Calculated properties

* adsorbate-free Ta (110) facet, surface Ta atom (bonded to H and 10 Ta, and to N of the adsorbate; 0.1 Å above the adsorbate-free surface's top heavy atom) beside the adsorbed product of the step N2H4 → NHNH2* + H* (N2H4 dissociates at a bond to H), adsorbate coverage of 0.81 per nm²: r²SCAN ΔSCF on r²SCAN+rVV10 geometries (remark: the product may have lower forms) BE(Ta 4f7/2) relative to the Fermi edge with single-line experimental calibration 22.13 eV, Ta 4f7/2 binding energy shift relative to the substrate peak 0.57 eV, initial-state contribution to the Ta 4f7/2 core-level shift relative to the substrate peak 0.62 eV, final-state relaxation term in BE(Ta 4f7/2) − BE(substrate Ta 4f7/2) -0.05 eV
* bare θ-TaN(0001), ending in Ta, surface Ta atom (bonded to H and 3 N, and to 2 C and S of the adsorbate; 0.1 Å above the adsorbate-free surface's top heavy atom) beside reacted EtSH (split into C2H5 (on Ta), S (on Ta) and H (on Ta)), adsorbate coverage of 1.12 per nm²: PBEsol ΔSCF on r²SCAN+rVV10 geometries (remark: its lab check passed, but had no case like this; the surface is metastable, as it has a lower form; its calibration, in a metal, may not carry over; other products may be lower) BE(Ta 4f7/2) relative to the Fermi edge with single-line experimental calibration 23.15 eV
* hydroxylated α-cristobalite SiO2(101) (single silanols, 4.9 OH/nm²), Ta atom (in a molecule with no bond to the surface; bonded to 5 N) of intact adsorbed Ta(NMe2)5, adsorbate coverage of 0.61 per nm²: r²SCAN ΔSCF on r²SCAN+rVV10 geometries (remark: its lab check passed, but had no case like this; its calibration, in a metal, may not carry over; at best metastable, as a reacted form is lower; less sure for a transition metal in a compound) EB(Ta 4f7/2) (adsorbate-free surface E_vac = 0, calibrated to one experimental line) 29.42 eV
* amorphous InGaZnO4 with 6.9 OH per nm², Ta atom (in C8H20N2OTa; bonded to 2 N and O, and to 3 O of the surface) of the adsorbed product of the step O-Ta(NtBu)(NEt2)2* + H2O → O-Ta(NtBu)(NEt2)(OH)* + HNEt2 (earlier: Ta(NtBu)(NEt2)3 binds at O-H and loses NEt2 as HNEt2), coverage 0.86 per nm²: r²SCAN ΔSCF on r²SCAN+rVV10 geometries (remark: its lab check passed, but had no case like this; one small patch, and a learned potential made the glass; the surface is metastable, as it has a lower form; its calibration, in a metal, may not carry over; the product may have lower forms; less sure for a transition metal in a compound) EB(Ta 4f7/2) (adsorbate-free surface E_vac = 0, calibrated to one experimental line) 28.96 eV
* hydroxylated α-Al2O3(0001), with 15.3 bridging OH per nm², Ta atom (bonded to 5 O, and to O of the surface) of intact adsorbed Ta(OEt)5, coverage 0.73 per nm²: HSE06 ΔSCF on r²SCAN+rVV10 geometries (remark: its lab check passed, but had no case like this; its calibration, in a metal, may not carry over; less sure for a transition metal in a compound) EB(Ta 4f7/2) (adsorbate-free surface E_vac = 0, calibrated to one experimental line) 30.69 eV
* hydroxyl-covered wurtzite-type ZnO(0001) bearing 5.6 bridge-bonded OH groups per square nanometer, Ta atom (in Cl4Ta; bonded to 4 Cl, and to 2 O of the surface) of reacted TaCl5 (split into Cl4Ta (on O and Zn) and Cl (on Zn)), adsorbate coverage of 0.92 per nm²: PBEsol ΔSCF on r²SCAN+rVV10 geometries (remark: its lab check passed, but had no case like this; the slab has an unscreened polarization field; the slab's own field lowers the top's lines by roughly 0.2 eV against the substrate's; its calibration, in a metal, may not carry over; other products may be lower; less sure, as electrons probably drifted into a level that the hole pulls down; less sure for a transition metal in a compound) EB(Ta 4f7/2) (adsorbate-free surface E_vac = 0, calibrated to one experimental line) 29.01 eV
* adsorbate-free Ir (111) facet, Ta atom (in C8H24N4Ta; bonded to 4 N, and to 2 Ir of the surface) of the adsorbed product of the step Ta(NMe2)5 → Ta(NMe2)4* + NMe2*, adsorbate coverage of 0.98 per nm²: r²SCAN ΔSCF on r²SCAN+rVV10 geometries (remark: its lab check passed, but had no case like this; its calibration, in a metal, may not carry over; the product may have lower forms; less sure for a transition metal in a compound) BE(Ta 4f7/2) relative to the Fermi edge with single-line experimental calibration 24.19 eV
* amorphous Ta2O5 with 4.7 OH per nm², surface Ta atom (bonded to 5 O, and to N of the adsorbate; 3.7 Å below the adsorbate-free surface's top heavy atom) beside intact adsorbed pyridine, coverage 0.79 per nm²: HSE06 ΔSCF on r²SCAN+rVV10 geometries (remark: its lab check passed, but had no case like this; one small patch, and a learned potential made the glass; the surface is metastable, as it has a lower form; its calibration, in a metal, may not carry over; less sure for a transition metal in a compound) EB(Ta 4f7/2) (adsorbate-free surface E_vac = 0, calibrated to one experimental line) 30.88 eV